Simulation summary

LAK on r²SCAN geometries gives a Zn atom (bonded to 4 O at 1.85 to 2.15 Å) in amorphous InGaZnO4 of low density (5.24 g/cm³) (defect-free, quenched sample 4) (remark: such values missed their lab check; a learned potential made the glass) a ⁶⁷Zn NQCC (C_Q) of -33.6 MHz.